Simulation summary

[r2SCAN+rVV10] GeS(001) (Pnma) with a LiPb(101̄1) (R3̄m) overlayer (remark: this method failed a lab check: work of separation): work of separation = 0.94 J/m²